We ran r²SCAN+D3(BJ) on COS in R3m (at 1.5 GPa) and found that its lowest zone-centre optic mode frequency (negative when imaginary) is 136.5 cm-1.